| crystal | symmetry | system | method | remark | result | measured |
|---|---|---|---|---|---|---|
| SiV$_{5}$ | Cmmm | - | HSE12s | - | lowest optical phonon at the zone centre (negative if imaginary) 168.0 cm⁻¹ | - |
| CdSnF6 | Fm-3m | on the lattice of CaSnF6 | r2SCAN | - | lowest optical phonon at the zone centre (negative if imaginary) 17.23 cm⁻¹; mean electronic relative permittivity 1.988; long-wavelength refractive index (mean over directions) 1.410; birefringence (extraordinary less ordinary index) 0.000 | - |
| Pt$_{2}$Se$_{3}$Te | P3m1 | - | optPBE-vdW | - | lowest optical phonon at the zone centre (negative if imaginary) 29.05 cm⁻¹ | - |
| Na2ThAs2 | P-3m1 | -1.2% biaxial strain in the (11-20) plane | r2SCAN | - | lowest optical phonon at the zone centre (negative if imaginary) 104.2 cm⁻¹ | - |
| Se$_{2}$Te$_{3}$Zn$_{5}$ | R3m | - | r2SCAN | - | lowest optical phonon at the zone centre (negative if imaginary) 32.50 cm⁻¹; mean lattice thermal conductivity at 300 K 8.987 W/(m K); lattice thermal conductivity across the c axis at 300 K 9.839 W/(m K); mean lattice thermal conductivity at 300 K with a single isotope of each element 9.305 W/(m K) | - |
| CuRu$_{3}$Ti$_{4}$ | Pmmm | same cell size and shape as Ti$_{4}$Co$_{3}$Cu | PBEsol | - | lowest optical phonon at the zone centre (negative if imaginary) 78.03 cm⁻¹ | - |
| CoNi$_{2}$Pt | P4/mmm | - | HSE06 | doubtful: the cell isn't fully relaxed | lowest optical phonon at the zone centre (negative if imaginary) 145.7 cm⁻¹ | - |
| 2H-AlCuO$_{2}$ | P6$_{3}$/mmc | (11-20)-plane biaxial strain: +1% | r2SCAN | - | lowest optical phonon at the zone centre (negative if imaginary) 81.16 cm⁻¹; mean lattice thermal conductivity at 300 K 57.09 W/(m K); lattice thermal conductivity across the c axis at 300 K 49.97 W/(m K); lattice thermal conductivity along the c axis at 300 K 71.35 W/(m K); mean lattice thermal conductivity at 300 K with a single isotope of each element 57.92 W/(m K) | unstrained AlCuO2 (delafossite, R-3m): thermal conductivity = 3.5 W/(m K) (298 K), thermal conductivity = 3.5 W/(m K) (298 K, bulk material) |
| CuPSSi | R3m | - | PET-OMAD-S (machine-learned potential) | - | lowest optical phonon at the zone centre (negative if imaginary) 85.17 cm⁻¹; mean lattice thermal conductivity at 300 K 17.19 W/(m K); lattice thermal conductivity across the c axis at 300 K 18.55 W/(m K); lattice thermal conductivity along the c axis at 300 K 14.46 W/(m K); mean lattice thermal conductivity at 300 K with a single isotope of each element 17.39 W/(m K) | - |
| GeSi$_{5}$ | I-4m2 | - | r2SCAN | - | lowest optical phonon at the zone centre (negative if imaginary) 124.2 cm⁻¹; mean lattice thermal conductivity at 300 K 69.69 W/(m K); lattice thermal conductivity across the c axis at 300 K 76.04 W/(m K); mean lattice thermal conductivity at 300 K with a single isotope of each element 77.79 W/(m K) | - |
| As$_{2}$Be$_{3}$PRbZn | Pmm2 | - | PET-OMAD-S (machine-learned potential) | - | lowest optical phonon at the zone centre (negative if imaginary) -56.94 cm⁻¹ | - |
| TiTaIn2 | P4/mmm | - | HSE06 | - | lowest optical phonon at the zone centre (negative if imaginary) 89.61 cm⁻¹ | - |
| BaSrSn2Se6 | Amm2 | - | MACE-MPA-0 (machine-learned potential) | - | lowest optical phonon at the zone centre (negative if imaginary) 26.25 cm⁻¹ | - |
| L12 Ni$_{3}$Sn | Pm-3m | (001)-plane biaxial strain: +3% | HSE06 | - | lowest optical phonon at the zone centre (negative if imaginary) 122.0 cm⁻¹ | - |
| AgPd$_{3}$ | Pm-3m | (001)-plane biaxial strain: -1.5% | HSE06 | - | lowest optical phonon at the zone centre (negative if imaginary) 135.3 cm⁻¹ | - |
| CdI2-type VI2 | P-3m1 | +3% uniaxial strain along [1-100] | rVV10 | - | lowest optical phonon at the zone centre (negative if imaginary) 86.25 cm⁻¹ | - |